{"compound": "Mg6PdCd2", "space_group": "P-62m", "method": "r2SCAN", "imaginary dielectric function ε_2 (interband only) at 3 eV": 5.1, "imaginary dielectric function ε_2 (interband only) at 5 eV": 1.7}
{"compound": "L12 erbium trialuminide", "method": "r2SCAN", "imaginary dielectric function ε_2 (interband only) at 0.5 eV": 4.2, "imaginary dielectric function ε_2 (interband only) at 0.75 eV": 6.7, "imaginary dielectric function ε_2 (interband only) at 1 eV": 12, "imaginary dielectric function ε_2 (interband only) at 1.25 eV": 15, "imaginary dielectric function ε_2 (interband only) at 1.5 eV": 16, "imaginary dielectric function ε_2 (interband only) at 2 eV": 34}
{"compound": "TaRuRh₂", "space_group": "P4/mmm", "method": "r2SCAN", "imaginary dielectric function ε_2 (interband only) at 3 eV": 31, "imaginary dielectric function ε_2 (interband only) at 5 eV": 12}
{"compound": "V₆SnSb", "space_group": "Pm3̄", "method": "r2SCAN", "imaginary dielectric function ε_2 (interband only) at 3 eV": 18, "imaginary dielectric function ε_2 (interband only) at 5 eV": 6.3}
{"compound": "ScZrPSe", "space_group": "R3m", "method": "r2SCAN", "imaginary dielectric function ε_2 (interband only) at 3 eV": 8.8, "imaginary dielectric function ε_2 (interband only) at 5 eV": 9.1}
{"compound": "BaMgRhIn₂", "space_group": "P4/mmm", "method": "r2SCAN", "imaginary dielectric function ε_2 (interband only) at 3 eV": 13, "imaginary dielectric function ε_2 (interband only) at 5 eV": 4.7}
{"compound": "Sr₂Zn₃Ge", "space_group": "Fmmm", "method": "r2SCAN", "imaginary dielectric function ε_2 (interband only) at 0.5 eV": 60, "imaginary dielectric function ε_2 (interband only) at 0.75 eV": 50, "imaginary dielectric function ε_2 (interband only) at 1 eV": 33, "imaginary dielectric function ε_2 (interband only) at 1.25 eV": 27, "imaginary dielectric function ε_2 (interband only) at 1.5 eV": 25, "imaginary dielectric function ε_2 (interband only) at 2 eV": 11}
{"compound": "Eu₂Ta₂O₇", "space_group": "Cmcm", "method": "r2SCAN", "imaginary dielectric function ε_2 (interband only) at 3 eV": 0.78, "imaginary dielectric function ε_2 (interband only) at 5 eV": 3.0}
{"compound": "Ti4AuGaN2", "space_group": "P-6m2", "method": "r2SCAN", "imaginary dielectric function ε_2 (interband only) at 0.5 eV": 52, "imaginary dielectric function ε_2 (interband only) at 0.75 eV": 63, "imaginary dielectric function ε_2 (interband only) at 1 eV": 41, "imaginary dielectric function ε_2 (interband only) at 1.25 eV": 37, "imaginary dielectric function ε_2 (interband only) at 1.5 eV": 30, "imaginary dielectric function ε_2 (interband only) at 2 eV": 20}
{"compound": "Sc2Pt2Ga", "space_group": "Immm", "method": "r2SCAN", "imaginary dielectric function ε_2 (interband only) at 0.5 eV": 62, "imaginary dielectric function ε_2 (interband only) at 0.75 eV": 30, "imaginary dielectric function ε_2 (interband only) at 1 eV": 21, "imaginary dielectric function ε_2 (interband only) at 1.25 eV": 15, "imaginary dielectric function ε_2 (interband only) at 1.5 eV": 13, "imaginary dielectric function ε_2 (interband only) at 2 eV": 12}
{"compound": "GdCu4Au", "space_group": "F-43m", "method": "r2SCAN", "imaginary dielectric function ε_2 (interband only) at 3 eV": 12, "imaginary dielectric function ε_2 (interband only) at 5 eV": 7.5}
{"compound": "BaPt4Si4", "space_group": "I4/m", "method": "r2SCAN", "imaginary dielectric function ε_2 (interband only) at 0.5 eV": 21, "imaginary dielectric function ε_2 (interband only) at 0.75 eV": 17, "imaginary dielectric function ε_2 (interband only) at 1 eV": 13, "imaginary dielectric function ε_2 (interband only) at 1.25 eV": 10, "imaginary dielectric function ε_2 (interband only) at 1.5 eV": 11, "imaginary dielectric function ε_2 (interband only) at 2 eV": 11}
{"compound": "ScZrAu4", "space_group": "P4/mmm", "method": "r2SCAN", "imaginary dielectric function ε_2 (interband only) at 3 eV": 11, "imaginary dielectric function ε_2 (interband only) at 5 eV": 13}
{"compound": "LaMg₄Ag₂", "space_group": "P4₂/mnm", "method": "r2SCAN", "imaginary dielectric function ε_2 (interband only) at 3 eV": 7.6, "imaginary dielectric function ε_2 (interband only) at 5 eV": 3.2}
{"compound": "Ba₂Pt₇Al₁₂", "space_group": "P6̄", "method": "r2SCAN", "imaginary dielectric function ε_2 (interband only) at 3 eV": 14, "imaginary dielectric function ε_2 (interband only) at 5 eV": 7.2}
{"compound": "ScInSn", "space_group": "Cmcm", "method": "r2SCAN", "imaginary dielectric function ε_2 (interband only) at 0.5 eV": 66, "imaginary dielectric function ε_2 (interband only) at 0.75 eV": 44, "imaginary dielectric function ε_2 (interband only) at 1 eV": 37, "imaginary dielectric function ε_2 (interband only) at 1.25 eV": 31, "imaginary dielectric function ε_2 (interband only) at 1.5 eV": 29, "imaginary dielectric function ε_2 (interband only) at 2 eV": 24}
{"compound": "Te₂Se", "space_group": "P3̄m1", "method": "r2SCAN+rVV10", "imaginary dielectric function ε_2 (interband only) at 3 eV": 1.5, "imaginary dielectric function ε_2 (interband only) at 5 eV": 0.41}
{"compound": "CaMg2Ni2", "space_group": "I4/mmm", "method": "r2SCAN", "imaginary dielectric function ε_2 (interband only) at 3 eV": 9.6, "imaginary dielectric function ε_2 (interband only) at 5 eV": 1.9}
{"compound": "Ru₅Ir₃", "space_group": "Pmm2", "method": "r2SCAN", "imaginary dielectric function ε_2 (interband only) at 0.5 eV": 112, "imaginary dielectric function ε_2 (interband only) at 0.75 eV": 63, "imaginary dielectric function ε_2 (interband only) at 1 eV": 44, "imaginary dielectric function ε_2 (interband only) at 1.25 eV": 41, "imaginary dielectric function ε_2 (interband only) at 1.5 eV": 42, "imaginary dielectric function ε_2 (interband only) at 2 eV": 46}
{"compound": "ScAgZnGa", "space_group": "F4̄3m", "method": "r2SCAN", "imaginary dielectric function ε_2 (interband only) at 3 eV": 12, "imaginary dielectric function ε_2 (interband only) at 5 eV": 8.4}
{"compound": "YNi6Zn6", "space_group": "Immm", "method": "r2SCAN", "imaginary dielectric function ε_2 (interband only) at 3 eV": 12, "imaginary dielectric function ε_2 (interband only) at 5 eV": 5.7}
{"compound": "PdZr₂Te₄", "space_group": "C2/m", "method": "r2SCAN+rVV10", "imaginary dielectric function ε_2 (interband only) at 3 eV": 10, "imaginary dielectric function ε_2 (interband only) at 5 eV": 8.0}
{"compound": "SrCu₆Al", "space_group": "Immm", "method": "r2SCAN", "imaginary dielectric function ε_2 (interband only) at 0.5 eV": 90, "imaginary dielectric function ε_2 (interband only) at 0.75 eV": 39, "imaginary dielectric function ε_2 (interband only) at 1 eV": 20, "imaginary dielectric function ε_2 (interband only) at 1.25 eV": 19, "imaginary dielectric function ε_2 (interband only) at 1.5 eV": 18, "imaginary dielectric function ε_2 (interband only) at 2 eV": 8.8}
{"compound": "Ca₄LaZn₅", "space_group": "P4/mmm", "method": "r2SCAN", "imaginary dielectric function ε_2 (interband only) at 3 eV": 5.5, "imaginary dielectric function ε_2 (interband only) at 5 eV": 4.0}
{"compound": "Sr₂Mo₃As₃", "space_group": "P6̄m2", "method": "r2SCAN", "imaginary dielectric function ε_2 (interband only) at 0.5 eV": 6.4, "imaginary dielectric function ε_2 (interband only) at 0.75 eV": 4.7, "imaginary dielectric function ε_2 (interband only) at 1 eV": 7.6, "imaginary dielectric function ε_2 (interband only) at 1.25 eV": 7.8, "imaginary dielectric function ε_2 (interband only) at 1.5 eV": 8.6, "imaginary dielectric function ε_2 (interband only) at 2 eV": 15}
{"compound": "Au₇Zn₂Al₂", "space_group": "Imm2", "method": "r2SCAN", "imaginary dielectric function ε_2 (interband only) at 3 eV": 7.7, "imaginary dielectric function ε_2 (interband only) at 5 eV": 4.0}
{"compound": "La₄BiAsTe₂", "space_group": "P2/m", "method": "r2SCAN+rVV10", "imaginary dielectric function ε_2 (interband only) at 0.5 eV": 12, "imaginary dielectric function ε_2 (interband only) at 0.75 eV": 5.8, "imaginary dielectric function ε_2 (interband only) at 1 eV": 2.3, "imaginary dielectric function ε_2 (interband only) at 1.25 eV": 1.2, "imaginary dielectric function ε_2 (interband only) at 1.5 eV": 1.3, "imaginary dielectric function ε_2 (interband only) at 2 eV": 4.7}
{"compound": "Zr₅Co₄Ru", "space_group": "P4/mmm", "method": "r2SCAN", "imaginary dielectric function ε_2 (interband only) at 3 eV": 19, "imaginary dielectric function ε_2 (interband only) at 5 eV": 12}
{"compound": "BaZnAl", "space_group": "Cmcm", "method": "r2SCAN+rVV10", "imaginary dielectric function ε_2 (interband only) at 3 eV": 12, "imaginary dielectric function ε_2 (interband only) at 5 eV": 3.9}
{"compound": "YPd₇Ga₂", "space_group": "I4/mmm", "method": "r2SCAN", "imaginary dielectric function ε_2 (interband only) at 0.5 eV": 22, "imaginary dielectric function ε_2 (interband only) at 0.75 eV": 44, "imaginary dielectric function ε_2 (interband only) at 1 eV": 37, "imaginary dielectric function ε_2 (interband only) at 1.25 eV": 24, "imaginary dielectric function ε_2 (interband only) at 1.5 eV": 33, "imaginary dielectric function ε_2 (interband only) at 2 eV": 26}
{"compound": "Hf₄Ni₃P₈", "space_group": "P4̄m2", "method": "r2SCAN", "imaginary dielectric function ε_2 (interband only) at 0.5 eV": 73, "imaginary dielectric function ε_2 (interband only) at 0.75 eV": 46, "imaginary dielectric function ε_2 (interband only) at 1 eV": 44, "imaginary dielectric function ε_2 (interband only) at 1.25 eV": 36, "imaginary dielectric function ε_2 (interband only) at 1.5 eV": 27, "imaginary dielectric function ε_2 (interband only) at 2 eV": 18}
{"compound": "PdPtB", "space_group": "Fdd2", "method": "r2SCAN", "imaginary dielectric function ε_2 (interband only) at 3 eV": 12, "imaginary dielectric function ε_2 (interband only) at 5 eV": 8.4}